Computed values

formula  symmetry  theory  result
NaCaSiO₃(OH)  P2₁  r2SCAN meta-GGA  refractive index n for polarisation along θ = 57° from z, φ = 180° from x 1.605; index of refraction for b-polarized light 1.615; refractive index n for polarisation along θ = 33° from z, φ = 0° from x 1.646
SrCaTi2O6  Pmc21  r2SCAN meta-GGA  n (E ∥ a) 2.350; index of refraction for b-polarized light 2.341; refractive index for polarisation parallel to the c-axis 2.308
MgAlON  Pca2₁  r2SCAN meta-GGA  n (E ∥ a) 1.868; index of refraction for b-polarized light 1.835; refractive index for polarisation parallel to the c-axis 1.901
BaSrZnAs₂  Cmc2₁  r2SCAN meta-GGA  n (E ∥ a) 3.093; index of refraction for b-polarized light 3.057; refractive index for polarisation parallel to the c-axis 3.085